Q: What does r2SCAN give for CoPt₄Cu₂ [Cmmm]?
A: The imaginary part of the interband dielectric function at 0.5 eV is 89, the imaginary part of the interband dielectric function at 0.75 eV is 80, the imaginary part of the interband dielectric function at 1 eV is 61, the imaginary part of the interband dielectric function at 1.25 eV is 45, the imaginary part of the interband dielectric function at 1.5 eV is 35 and the imaginary part of the interband dielectric function at 2 eV is 24.